crystal & symmetry & case & functional & bulk resistivity at room temperature [μΩ cm] \\
\hline
rhombohedral Sr2PdAl & R3m & - & DFT (PBEsol) & 28.1 \\
tetragonal Zr2TaIr & P42/mmc & on the lattice of Ti2TaIr & r2SCAN meta-GGA & 33.8 \\